Simulation summary

Crystal; System; Functional; Remark; Result
amorphous InGaZnO4 (cooled at 3 K/ps); "O atom (bonded to 1 Ga and 2 Zn; 2.67 Å from the defect) at interstitial H (charge -1; as H on metal; nearest metals Zn at 1.8 Å, In at 1.9 Å, Zn at 2.5 Å, In at 3.4 Å and Zn at 3.5 Å)"; LAK on r²SCAN geometries; "such values missed their lab check; a learned potential made the glass; usually not the lowest form at this charge; includes a lasting rearrangement of the glass"; quadrupole coupling C_Q of ¹⁷O 5.64 MHz
ZrCl4 adsorbed on bare α-quartz SiO2(0001), closed by siloxane bridges; coverage 0.70 per nm², intact; RPBE-D3//r²SCAN+rVV10; not checked against measurements; adsorption energy (negative if bound) -0.43 eV